Within PBE0-D3(BJ)/SMD//B3LYP-D4, the aqueous cleavage of the Si-N bond of Si(NHSiH3)2(OH)-NHSiH3 (a cluster model of silicon nitride) by HF2⁻ (3 further explicit waters, etchant at 1 mol/L, associative path) (remark: this method missed its lab check; the change with temperature is unreliable; ωB97M-V's Si-N barriers are far below those from measured etch rates) is found to have a log10(k_Eyring/s⁻¹) per bond at 80 °C with 1 mol/L etchant of 2.4.
Within r2SCAN-D4/SMD//B3LYP-D4, the aqueous cleavage of the Si-C bond of Si(OH)3-CH2CH2SiH3 (a cluster model of SiC or SiCO) by acid hydrolysis with H3O⁺ (3 further explicit waters, etchant at 1 mol/L, dissociative path) (remark: this method missed its lab check; the change with temperature is unreliable; probably too high, as the hydronium must stay beside the bond) is found to have a log10(k_Eyring/s⁻¹) per bond at 80 °C with 1 mol/L etchant of -14.4 and a log10(k_Eyring/s⁻¹) per bond at 160 °C with 1 mol/L etchant of -11.0.